DFT results

intermetallic Fe₆Co, (11-20)-oriented film, about 10 Å thick ({321} on the underlying cubic axes), with Ru for the outermost Fe
functional: DFT-LDA
DOS within ~0.2 eV of EF: 1.303 states/eV per atom
spin polarization near the Fermi level: 1.48 %
largest local spin magnetic moment μ_spin: 2.638 μB